First-principles data

Zr2Se3S, sheet, +1.5% biaxial strain in its plane | DFT (PBEsol) | computed band gap Eg: 0.56 eV
cesium gallium fluoride (CsGaF4) in I-4m2, No. 119 | HSE06@PBE | computed band gap Eg: 8.02 eV
B11 TiAg in P4/nmm, at 1.5 GPa | r2SCAN meta-GGA | computed band gap Eg: 0.00 eV
Ge4N4OS in Cm, +1% uniaxial strain along [010] | HSE06@PBE | computed band gap Eg: 4.11 eV
yttrium indium aluminum nitride (Y6InAlN8) in C2/m, No. 12, uniaxial strain ∥ [100]: +1.5% | HSE06+D3(BJ)-ATM | computed band gap Eg: 1.69 eV
Ge4SSe2Te in Pm, No. 6, under uniaxial strain of -3% in the [010] direction, other dimensions fixed | r2SCAN+rVV10 | computed band gap Eg: 0.34 eV
Rb2Ca2AsSb in P4mm, +0.5% biaxial strain in the (001) plane | DFT-LDA | computed band gap Eg: 1.50 eV
HgZnTe2 in P3m1 | PBE+D3(BJ) | computed band gap Eg: 0.00 eV
GeSi2C2Sn in P3m1, No. 156, +3.6% equibiaxial strain in (0001), other strain components zero | DFT (PBEsol) | computed band gap Eg: 0.00 eV
Ru7Co intermetallic in P4/mmm, No. 123 | DFT-LDA | computed band gap Eg: 0.00 eV
cesium gold copper chloride (CsAuCuCl3) in Ama2, No. 40, uniaxial strain ∥ [100]: -0.8% | WC | computed band gap Eg: 1.18 eV
CuCoNi2 intermetallic in F-43m, No. 216 | DFT (PBE) | computed band gap Eg: 0.00 eV